When the reaction [C8H17O3P]H* + MoCl5 → [C8H17O3P]MoCl4* + HCl at a full inhibitor layer of octylphosphonic acid (bound by OctPO3H2 → PC8H18O3* + ½ H2; 5.0 per nm²) on clean TiN(100) (1.78 nm² cell, gas at 10 Pa) is calculated with transition-state theory on rev-vdW-DF2//r2SCAN+rVV10 (remark: not checked against measurements; a higher saddle may lie on the way; the adsorbed precursor is ionized, so this holds only at about one per cell; with estimated vibrations), the Arrhenius activation energy of the reaction from the adsorbed state (400 °C) is 1.78 eV and the log10 of the rate constant of the reaction from the adsorbed state in s⁻¹ (400 °C) is -2.5.